{"compound": "monoclinic ThHg2Cs2I6", "space_group": "C2/m", "method": "r2SCAN+rVV10", "energy above hull [meV/atom]": 114, "cohesive energy [eV/atom]": 2.87, "density [g/cm³]": 5.38, "formation energy with spin-orbit coupling [eV/atom]": -1.203}
{"compound": "trigonal VAl2Ac3O9", "space_group": "P-3m1", "method": "r2SCAN+U", "electron mass (in the ab plane) [m_e]": 6.5}
{"compound": "LaRhSb", "space_group": "Pnma", "method": "r2SCAN meta-GGA", "electrons per atom (filled shells, Sb 5s)": 1.5, "band centre from the Fermi level (filled shells, Sb 5s) [eV]": -9.69, "electrons per atom (filled shells, Sb 5p)": 3.4, "band centre from the Fermi level (filled shells, Sb 5p) [eV]": -3.13}
{"compound": "RbCl5", "space_group": "Cm", "method": "r2SCAN + spin-orbit coupling", "r2SCAN gap with the coupling [eV]": 2.49}
{"compound": "orthorhombic SnAu6Mg5", "space_group": "Cmmm", "method": "r2SCAN meta-GGA", "volume [Å³/atom]": 18.1}
{"compound": "monoclinic (C12H10O4N2)Cl2", "space_group": "C2", "method": "r2SCAN+rVV10", "electron effective mass [m_e]": 6.90}
{"compound": "monoclinic Pd7As2Se2", "space_group": "C2/m", "method": "r2SCAN meta-GGA", "mean Bader basin volume (Pd) [Å³]": 17.2, "mean Bader basin volume (As) [Å³]": 15.9, "mean Bader basin volume (Se) [Å³]": 19.6}
{"compound": "tetragonal ZnPt3Co2", "space_group": "P4/mmm", "method": "r2SCAN meta-GGA", "plasma frequency [eV]": 6.34, "rms Fermi velocity [×10⁵ m/s]": 6.24, "resistivity times mean free path [×10⁻¹⁶ Ω m²]": 9.24, "lowest plasma frequency [eV]": 6.06, "highest plasma frequency [eV]": 6.48, "resistivity times mean free path along best axis [×10⁻¹⁶ Ω m²]": 8.37}
{"compound": "tetragonal Ag3NaCl4", "space_group": "I-42m", "method": "r2SCAN+rVV10", "hole mass (in the ab plane) [m_e]": 1.4, "hole mass (along c) [m_e]": 2.9}
{"compound": "Nb3O5", "space_group": "Cc", "method": "r2SCAN meta-GGA", "electron effective mass [m_e]": 2.00}
{"compound": "orthorhombic Ga5NiSc6", "space_group": "Cmmm", "method": "r2SCAN meta-GGA", "remark": "metallic, and in good metals electrons carry most of the heat", "bulk over shear modulus": 2.11, "longitudinal sound speed [km/s]": 5.30, "transverse sound speed [km/s]": 2.85, "mean sound speed [km/s]": 3.19, "Debye temperature [K]": 361, "minimum lattice thermal conductivity [W/(m K)]": 0.89}
{"compound": "CaRu3B2", "space_group": "P6/mmm", "method": "r2SCAN meta-GGA", "colour CIELAB (L*)": 74, "colour CIELAB (a*)": 1, "colour CIELAB (b*)": 11, "colour CIELAB (C*)": 11}
{"compound": "MgAlSi", "space_group": "Pnma", "method": "r2SCAN meta-GGA", "mean Bader basin volume (Mg) [Å³]": 6.5, "mean Bader basin volume (Al) [Å³]": 10.9, "mean Bader basin volume (Si) [Å³]": 35.1}
{"compound": "tetragonal CuPd14W", "space_group": "P4/mmm", "method": "r2SCAN meta-GGA", "unscreened plasma energy of free electrons [eV]": 3.88, "least unscreened plasma energy over polarisations [eV]": 3.33, "lowest plasmon [eV]": 8.12, "plasmonic quality −ε1/ε2 at 633 nm": 0.69, "sunlight absorbed by an opaque piece [%]": 28, "daylight through a 10 nm film [%]": 18}
{"compound": "ZnMn2(PO4)2", "space_group": "C2/c", "method": "r2SCAN+U", "mean Bader basin volume (Zn) [Å³]": 9.9, "mean Bader basin volume (Mn) [Å³]": 10.9, "mean Bader basin volume (P) [Å³]": 2.8, "mean Bader basin volume (O) [Å³]": 14.2}
{"compound": "monoclinic Y6CO3N2", "space_group": "C2/m", "method": "r2SCAN meta-GGA", "nearest neighbours (Y–N) [Å]": 2.41, "nearest neighbours (Y–C) [Å]": 2.42, "nearest neighbours (Y–O) [Å]": 2.46}